Simulation summary

PBEsol run on Y4PNS2 (#10) (remark: without LO-TO splitting) finished: highest Γ-point phonon frequency = 376 cm-1
PBEsol run on titanium niobium tungsten nitride (TiNbW2N4) (#38) finished: lowest zone-center optical phonon frequency (negative if imaginary) = 167.7 cm-1, electron-phonon coupling constant λ = 0.290, mean free path of electrons at 300 K = 8.554 nm
PBEsol run on AgZnAlSe3 (Cm) finished: bulk modulus B = 62 GPa
PET-OMat-S+D3(BJ) (machine-learned potential) run on CaMgSbI (#166) finished: atomic volume = 32.3 Å3/atom
SevenNet-l3i5 (machine-learned potential) run on Cd-Ag compound Cd2Ag3 (#71) finished: modulus of rigidity (Hill average) = 10.15 GPa, isotropic Young's modulus in the Voigt–Reuss–Hill (VRH) scheme = 29.15 GPa, Voigt-Reuss-Hill Poisson ratio ν_VRH = 0.435, isotropic aggregate VP = 3.059 km s⁻¹, aggregate shear-wave velocity VS = 1.035 km s⁻¹, Debye temperature ΘD from the average sound velocity = 130.9 K
HSE06+D3(BJ) run on 1T-Sc2CCl2 (P-3m1) finished: computed band-gap energy = 1.61 eV
HSEsol run on Y-Sc-Ag compound YScAg (#107) finished: bulk modulus B = 66 GPa
r²SCAN run on scandium platinum silicide (ScPt2Si2) (#139), using the ScNi2Si2 cell parameters (remark: without LO-TO splitting) finished: highest Γ-point phonon frequency = 757 cm-1
HSE06 run on aluminum zirconium oxide (Al2Zr2O7) (#227) finished: formation enthalpy = -2.60 eV/atom
r²SCAN run on CaGe2Zn2 (#139), using the CaCu2Zn2 cell parameters finished: mean nearest-neighbor separation = 2.570 Å, ⟨d⟩ from the Ge site to its 5 NNs = 2.452 Å
PBEsol run on Y-Pt compound YPt (#194) finished: density of states within about 0.2 eV of the Fermi energy = 0.410 states/eV per atom, avg. Fermi velocity vF = 6.642 10⁵ m/s
AM05 run on Ir-In compound IrIn2 (#123) finished: formation enthalpy = -0.10 eV/atom
PBEsol run on NiPt (R-3m), on the lattice of RuPt finished: lowest zone-center optical phonon frequency (negative if imaginary) = 36.98 cm-1
HSE06 run on CaZnCdGaAl (#5) finished: atomic volume = 21.1 Å3/atom
r²SCAN run on Au2GeSe2Te (#44) finished: formation enthalpy = -0.04 eV/atom
r2SCAN+SOC run on ordered Ta1.5Nb1.5C2 (#38) finished: computed band-gap energy = 0.00 eV
HSE12s run on Mg-Hf-Pt-Zn compound MgHfPtZn (#216) finished: atomic volume = 17.0 Å3/atom
PBEsol+D3 run on Ca4MgZnO6 (C2/m) finished: CBM effective mass = 0.39 m₀
LDA run on ordered MgSe0.75Te0.25 (#8), +0.5% [010] uniaxial strain finished: E(ε) − E(0) = 0.079 meV/atom, tension-positive uniaxial stress = 0.186 GPa
rVV10 run on In2SnGeTe6 (#157) finished: bulk modulus B = 26 GPa
PBEsol run on Zn2SnGeN4 (#82), +0.5% [001] uniaxial strain finished: lowest zone-center optical phonon frequency (negative if imaginary) = 149.7 cm-1, lattice thermal conductivity (κxx + κyy + κzz)/3 at 300 K = 44.10 W m-1 K-1, κL perpendicular to c at 300 K = 42.97 W m-1 K-1, c-axis κ_lat at 300 K = 46.35 W m-1 K-1, orientation-averaged phonon thermal conductivity at 300 K for isotopically pure material = 48.01 W m-1 K-1
r²SCAN run on BaSI (Immm) finished: static εr = 6.9
LDA run on Ag-Cu-Sn compound AgCuSn4 (#123) finished: lowest zone-center optical phonon frequency (negative if imaginary) = 51.15 cm-1
HSE06 run on ruthenium silicide (RuSi2) (#123) finished: lowest zone-center optical phonon frequency (negative if imaginary) = 198.5 cm-1
HSE06 run on ordered CaTe0.25Se0.75 (#166) finished: computed band-gap energy = 2.32 eV
PBEsol run on SrCaNCl (P63mc) finished: atomic volume = 20.4 Å3/atom
PBEsol+DMFT run on zirconium rhodium gallium germanide (Zr3RhGa3Ge2) (#189) finished: largest long-lived d-shell local moment in the paramagnetic state = 0.067 μB, highest instantaneous on-site magnetic moment of the d electrons = 1.183 μB, quasiparticle mass renormalization = 1.008
HSE06 run on BaSr3H4N4 (Imm2) finished: formation enthalpy = -0.67 eV/atom
MACE-MPA-0 (machine-learned potential) run on AlGa3SiO8 (#8) finished: modulus of rigidity (Hill average) = 88.08 GPa, isotropic Young's modulus in the Voigt–Reuss–Hill (VRH) scheme = 224.7 GPa, highest zone-center phonon frequency of the computed cell = 821.8 cm-1, formation energy referenced to the C2/m phases of Al4SiO8 and Ga4SiO8 = -1.290 meV/atom, Voigt-Reuss-Hill Poisson ratio ν_VRH = 0.275, isotropic aggregate VP = 7.724 km s⁻¹
PBEsol run on zirconium tungsten silicide (Zr2WSi6) (#21) (remark: without LO-TO splitting) finished: highest Γ-point phonon frequency = 404 cm-1
HLE17 run on KHBr2 (#140) finished: CBM effective mass = 0.49 m₀
MACE-MPA-0 (machine-learned potential) run on Na2H2ClF3 (#6), (001) in-plane biaxial strain of +4.5% finished: lowest zone-center optical phonon frequency (negative if imaginary) = 55.67 cm-1